First-principles data

- α-TiPt: BLYP density of states within about 0.2 eV of the Fermi level 1.118 states/eV per atom, mean Fermi velocity 3.137 10⁵ m/s
- PbCd$_{5}$Te$_{6}$ in R3, no. 146: PBEsol+D3(BJ) calculated band gap 0.56 eV